Within DFT-PBEsol, a Ga_Si center in MnP-type PtSi (1/16 substitution) is found to have a density of states within about 0.4 eV of the Fermi level of 0.242 states/eV per atom.
Within DFT-PBE, a (111) thin film of Co (≈8 Å thick, Co → Pd substitution at the outermost Co sites) is found to have a density of states within about 0.2 eV of the Fermi level of 0.920 states/eV per atom, a spin polarisation near the Fermi level of -55.88 % and a largest spin moment on one atom of 1.765 μB.
Within DFT-r2SCAN, a (100) slab of Pd4S (#114) (5.1 Å slab) is found to have a density of states within about 0.2 eV of the Fermi level of 0.952 states/eV per atom.
A Ta_Hf center (site 3 of 4) in ordered HfS0.5Se0.75Te0.75 (#156) (1/12 substitution) was studied in MACE-MPA-0 (machine-learned potential) (remark: doubtful: it includes the strain energy of another functional's geometry), where its substitution energy equals 1.64 eV.
Within DFT-PBE, WSiC2 (#160) is found to have a lowest optical phonon at the zone centre (negative if imaginary) of 136.5 cm⁻¹.
Within DFT-r2SCAN, spinel Ge3N4 is found to have a calculated band gap of 2.65 eV.
Within DFT-PBEsol, In substituting for Sn in normal spinel Mg2SnO4 (Fd-3m) (1 in 4) is found to have a lattice constant a of 8.606 Å, a mean distance from the doped site to its 4 nearest neighbours of 2.050 Å and a change in volume per atom of 0.898 %.
InGaO3 (#8) was studied in SevenNet-l3i5 (machine-learned potential), where its formation energy equals -1.62 eV per atom.